First-principles data

| Crystal | Symmetry | Case | Theory | Atomic spin population (Voronoi partitioning) [electrons] | Site-projected net spin of s character (PAW sphere) [electrons] | PAW-sphere p spin population of the atom [electrons] | d-orbital spin population in the atom's PAW sphere [electrons] | f-electron spin density integrated over the atomic PAW sphere [electrons] |
|---|---|---|---|---|---|---|---|---|
| diamond cubic Si | Fd-3m | interstitial Os, charge 0, spin 1, about Td symmetry, nucleus: Os with 10 Si at 2.45 to 2.72 Å, part of the defect and with the most spin | HSE06 hybrid DFT | 0.878 | 0.048 | 0.005 | 0.837 | -0.003 |